{"formula": "orthorhombic Ni2MgP", "sg": "Pnma", "xc": "PBEsol", "longest distance from Ni to its first shell of neighbours [Å]": 2.827}
{"formula": "InAl2As3", "sg": "P3m1", "case": "-3% biaxial strain in the (0001) plane", "xc": "LDA (VWN)", "calculated smallest direct gap [eV]": 0.608}